DFT results

At the rev-vdW-DF2 level, the band of the O-H stretch of hydrogen-bonded OH bonded to Si (one mode per cell) at the reacting site before the step O-MoOCl3* + H → O-MoOCl2* + HCl (earlier: MoOCl4 binds at O-H and loses Cl as HCl) on α-cristobalite SiO2(101) with 4.9 single silanols per nm² (1.6 nm² cell) shows a mean length of the bonds involved in the stretch of 0.979 angstrom.